First-principles data

We ran r2SCAN+U on the (001) surface of LiNi3O4 in C2/m (on: cation) and found that its adsorption energy of H2O on a metal or metalloid ion is -0.61 eV, its adsorption energy of NH3 on a metal or metalloid ion is -0.72 eV and its adsorption energy of H2O on a metal or metalloid ion less that of NH3 is 0.11 eV.